DFT results

low-cristobalite SiO2 (101) facet terminated by single silanols at 4.9/nm², surface O atom (bonded to Si, and to N of the adsorbate; 0.1 Å above the adsorbate-free surface's top heavy atom) beside reacted atomic N (turned into NH (with H from the slab, on O)), θ = 0.61 nm⁻² by PBEsol ΔSCF on r²SCAN+rVV10 geometries (remark: its lab check passed, but had no case like this; other products may be lower) → core-level O 1s binding energy (from the vacuum level of the adsorbate-free surface, calibrated to one measured line) 539.73 eV, core-level O 1s binding-energy shift (relative to the substrate's own line) 1.79 eV
HfO2(-111) (monoclinic, hydroxylated, 2.3 terminal OH nm⁻² + 2.3 bridging OH nm⁻²), surface O atom (bonded to H and Hf, and to W of the adsorbate; accepting an H bond from O, donating an H bond to O; 0.2 Å above the adsorbate-free surface's top heavy atom) beside reacted W(NtBu)2(NMe2)2 (turned into C12H31N4OW (with OH from the slab, on Hf and O)), θ = 0.57 nm⁻² by PBEsol ΔSCF on r²SCAN+rVV10 geometries (remark: its lab check passed, but had no case like this; other products may be lower) → core-level O 1s binding energy (from the vacuum level of the adsorbate-free surface, calibrated to one measured line) 535.97 eV, core-level O 1s binding-energy shift (relative to the substrate's own line) 0.62 eV
clean monoclinic ZrO2(-111) surface, surface O atom (bonded to 2 Zr, and to Si of the adsorbate; 0.1 Å above the adsorbate-free surface's top heavy atom) beside intact adsorbed SiH(NMe2)3, θ = 0.75 nm⁻² by r²SCAN ΔSCF on r²SCAN+rVV10 geometries (remark: its lab check passed, but had no case like this) → core-level O 1s binding energy (from the vacuum level of the adsorbate-free surface, calibrated to one measured line) 535.28 eV, core-level O 1s binding-energy shift (relative to the substrate's own line) 0.13 eV, initial-state part of the O 1s shift (relative to the substrate's own line) -0.38 eV, final-state (screening) part of the O 1s shift (relative to the substrate's own line) 0.51 eV